{"compound": "tetragonal hafnium germanide (Hf3Ge2)", "space_group": "P4/mbm, #127", "system": "cobalt-for-hafnium substitution (6-fold site), 16.7% Co", "method": "PBEsol+DMFT", "largest lasting moment of a d shell in the paramagnet [μB]": 0.297, "largest instantaneous moment of a d shell [μB]": 1.467}
{"compound": "trigonal Ba-Ca-Pt-Ga compound BaCaPt2Ga2", "space_group": "P-3m1, #164", "method": "r²SCAN+D3(BJ)", "formation energy [eV/atom]": -0.89}
{"compound": "monoclinic Al2SeSTe", "space_group": "Cc, #9", "method": "PBEsol", "remark": "doubtful", "electron effective mass [m_e]": 0.39}
{"compound": "orthorhombic barium copper oxide (Ba2CuO3)", "space_group": "Immm, #71", "system": "ruthenium-for-copper substitution, 1 in 5", "method": "r2SCAN", "density of states within about 0.4 eV of the Fermi level [states/eV per atom]": 0.106, "spin polarisation near the Fermi level [%]": -1.09, "net spin moment of the cell [μB]": 4, "largest spin moment on one atom [μB]": 1.782}
{"compound": "CoMoP2", "space_group": "P63/mmc", "system": "(10-10) surface, 14.2 Å film", "method": "HSE06", "remark": "doubtful: it includes the strain energy of another functional's geometry", "surface energy [J/m2]": 2.27}
{"compound": "In6AlP3As4", "space_group": "Cm", "system": "Sn substituting for As (site 4 of 4), 1 in 12", "method": "PBEsol", "substitution energy [eV]": 0.34}
{"compound": "tetragonal Ru-Rh-Pd compound RuRh5Pd2", "space_group": "I4/mmm, #139", "system": "neutral ruthenium vacancy defect, 32-atom cell", "method": "HSE06", "density of states within about 0.4 eV of the Fermi level [states/eV per atom]": 0.958}
{"compound": "tetragonal lithia", "space_group": "P42/mnm, #136", "system": "(110) face, 12.1 Å film", "method": "HSE06", "electron affinity [eV]": 0.79}